Computed values

DD-RSH-CAM run on galena (PbS) [Fm-3m], W on Pb's site (remark: spin-orbit coupling matters here, and is left out; a less sure level; less sure for a partly filled d or f shell; a charge may not be stable; this method missed its lab check) finished: transition level above valence band (+4/+3) = 0.13 eV, transition level below conduction band (+4/+3) = 0.45 eV, transition level above valence band (+3/+2) = 0.21 eV, transition level below conduction band (+3/+2) = 0.38 eV, transition level above valence band (+2/+1) = 0.36 eV, transition level below conduction band (+2/+1) = 0.23 eV
HISS run on cubic yttria, N(O) center, spin-polarized, total moment 1 μB at charge state +2 and 0 μB at charge state +1 (remark: one charge is never the lowest (negative U); the spin is unsure; this method missed its lab check) finished: transition level above valence band (+2/+1) = 2.66 eV, transition level below conduction band (+2/+1) = 3.76 eV
HISS run on cubic indium(III) oxide, N(O) center, spin-polarized, total moment 1 μB at charge state 0 and 0 μB at charge state -1 (remark: this method missed its lab check) finished: transition level above valence band (0/-1) = 2.54 eV, transition level below conduction band (0/-1) = 1.01 eV
PBEsol on r²SCAN geometries run on single interstitial Sn atom in a-Ta₂O₅, energetically preferred site of each cell, arithmetic mean over cells (remark: not checked against measurements; a learned potential made the glass) finished: transition level above valence band (+4/+2) = 1.27 eV
G0W0 from r²SCAN + r²SCAN+rVV10 relaxation energies run on 3R-MoS2 [R3m], Er on Mo's site (remark: a charge may not be stable; an unsure finite-size correction; not converged with the cell's size; not checked against measurements; 4f levels left out) finished: transition level above valence band (-2/-3) = 1.32 eV
HSE06 on r²SCAN geometries run on extra Ga atom in amorphous SiOₓ with x = 1.75, energetically preferred site of each cell, arithmetic mean over cells (remark: not checked against measurements; the glass is a bond-switching model) finished: transition level above valence band (+1/0) = 3.63 eV
HSE06 + a hydrogenic model with r²SCAN's band mass run on GaAl3P4 [P-43m], Mg on Al's site, an ordered alloy (remark: not converged with the cell's size; not checked against measurements) finished: transition level above valence band (0/-1) = 0.12 eV, transition level below conduction band (0/-1) = 2.19 eV
r²SCAN with HSE06 band edges + a polaron self-interaction correction run on ordered Hf₀.₅Zr₀.₅O₂ [Cmmm], Ca(Zr) center (remark: the host's gap may be too narrow; the carriers probably lie mostly on the host's atoms) finished: transition level above valence band (-1/-2) = 0.82 eV, transition level below conduction band (-1/-2) = 4.48 eV
r2SCAN run on cubic gallium(III) arsenide, Sb(Ga) center, spin-polarized, total moment 0 μB at charge state +2 and 1 μB at charge state +1 (remark: this method missed its lab check) finished: transition level above valence band (+2/+1) = 0.49 eV, transition level below conduction band (+2/+1) = 0.47 eV
HSE06 run on rhombohedral LAO [R-3c], Ge(Al) center (remark: r2SCAN misplaces the host's 4f levels; a lower state may be missing; a charge may not be stable; the host's gap may be too narrow; this method missed its lab check) finished: transition level above valence band (+1/-1) = 5.42 eV, transition level below conduction band (+1/-1) = 0.05 eV
HSE06 run on ordered Mg₀.₇₅Cd₀.₂₅Te [P-43m], As(Te) center, chemically ordered alloy (remark: spin-orbit coupling matters here, and is left out; the host's gap may be too narrow; not checked against measurements) finished: transition level above valence band (+1/-1) = 0.61 eV, transition level below conduction band (+1/-1) = 2.14 eV
G0W0 from r²SCAN + r²SCAN relaxation energies run on LiNbO3-type lithium tantalate, Pdᵢ center (remark: a lower state may be missing; less sure for a partly filled d or f shell; a charge may not be stable; the host's gap is unsure; the guest may have taken a host atom's site; not converged with the cell's size; not checked against measurements) finished: transition level above valence band (+1/0) = 3.85 eV